PBEsol ΔSCF on r²SCAN+rVV10 geometries gives a surface O atom (bonded to 5 Mg, and to Si of the adsorbate; 0.1 Å above the adsorbate-free surface's top heavy atom) beside intact adsorbed SiH3(NMe2) on clean MgO(100) surface (adsorbed at an areal density of 0.71/nm²) (remark: its lab check passed, but had no case like this) a BE(O 1s) relative to E_vac of the surface prior to adsorption (single-line experimental calibration) of 535.48 eV and a XPS chemical shift of O 1s from the substrate component of 1.44 eV.
HSE06 ΔSCF on r²SCAN+rVV10 geometries predicts that a surface O atom (bonded to H, and to S of the adsorbate; accepting an H bond from O, donating an H bond to O; 0.7 Å above the adsorbate-free surface's top heavy atom) beside reacted atomic S (turned into HOS (with OH from the slab, on Si)) on α-quartz SiO2(0001) with 9.7 geminal silanols per nm² (coverage 0.70 per nm²) (remark: its lab check passed, but had no case like this; other products may be lower) has a BE(O 1s) relative to E_vac of the surface prior to adsorption (single-line experimental calibration) of 538.60 eV and a XPS chemical shift of O 1s from the substrate component of 0.61 eV.